{"compound": "WPt2Ni", "system": "(100) film, about 10 Å thick ({110} on the underlying tetragonal axes), with Pd for the outermost Ni", "method": "HSE", "average DOS within approximately ±0.2 eV of the Fermi level [states/eV per atom]": 0.473}
{"compound": "TaMo2(110) surface", "space_group": "#123", "system": "4.5 Å film", "method": "WC", "average DOS within approximately ±0.2 eV of the Fermi level [states/eV per atom]": 1.199}
{"compound": "Y3Sc7", "system": "thin film exposing the (100) face, about 8 Å thick ({110} on the underlying cubic axes)", "method": "WC", "average DOS within approximately ±0.2 eV of the Fermi level [states/eV per atom]": 2.009}
{"compound": "V3Mo2Rh", "space_group": "#123", "method": "GGA-PBEsol", "average DOS within approximately ±0.2 eV of the Fermi level [states/eV per atom]": 0.829}
{"compound": "α-Ti", "space_group": "P63/mmc", "system": "(10-11) surface, 19.8 Å film", "method": "HSE", "average DOS within approximately ±0.2 eV of the Fermi level [states/eV per atom]": 0.667}
{"compound": "PdNi2P(001) surface", "space_group": "#63", "system": "9.7 Å film", "method": "HSE03", "average DOS within approximately ±0.2 eV of the Fermi level [states/eV per atom]": 0.426}
{"compound": "TiVSnS6", "space_group": "#146", "method": "r²SCAN+rVV10", "average DOS within approximately ±0.2 eV of the Fermi level [states/eV per atom]": 0.309}
{"compound": "TaCrN(10-10) surface", "space_group": "#157", "system": "4.4 Å film", "method": "r²SCAN", "average DOS within approximately ±0.2 eV of the Fermi level [states/eV per atom]": 0.448, "spin polarisation near the Fermi level [%]": 43.05}